* antiperovskite Na3SeH: PBEsol+D3(BJ) bulk modulus 34 GPa
* Y2ScGaN4 (C2/m, No. 12): GGA-PBEsol bulk modulus 180 GPa
* Mo5S7SeTe2 (Cm, No. 8): SevenNet-l3i5+D3(BJ) (machine-learned potential) bulk modulus 63 GPa
* Bi2Sb4Se3Te6 (Cm, No. 8): PET-MAD-S 1.6+D3(BJ) (machine-learned potential) bulk modulus 31 GPa
* Ta4Co7RuAl4 (P-43m, No. 215): PET-OMat-S (machine-learned potential) bulk modulus 202 GPa
* Cu4Si2TeSe5 (P1, No. 1): PET-OMAD-S (machine-learned potential) bulk modulus 69 GPa
* CdZn3STe3 (Amm2, No. 38): MACE-MPA-0 (machine-learned potential) bulk modulus 47 GPa
* YScIr (P-62m): GGA-PBEsol bulk modulus 105 GPa
* Nb5TiC6 (C2/m, No. 12): PET-OMat-S (machine-learned potential) bulk modulus 282 GPa
* TaCu2Al (P4mm, No. 99): SevenNet-l3i5 (machine-learned potential) bulk modulus 148 GPa
* In3Ga2As2PSb2 (C2, No. 5): PET-OMat-S (machine-learned potential) bulk modulus 47 GPa
* Cu2CdSiS3Se (Cm): GGA-PBEsol bulk modulus 81 GPa